First-principles data

We ran r2SCAN ΔSCF on r2SCAN+rVV10 geometries on a surface Hf atom (bonded to 7 O and H; 2.0 Å below the adsorbate-free surface's top heavy atom) beside intact adsorbed SiH3(NMe2) on surface-hydroxylated m-HfO2(-111) (2.3 OH_t and 2.3 OH_br per nm²) (θ = 0.76 nm⁻²) (remark: its lab check passed, but had no case like this; less sure for a transition metal in a compound) and found that its ΔEB(Hf 4f7/2) relative to the substrate line is 0.12 eV, its initial-state Hf 4f7/2 chemical shift referenced to the substrate signal is 0.12 eV and its final-state contribution to the Hf 4f7/2 core-level shift relative to the substrate peak is 0.00 eV.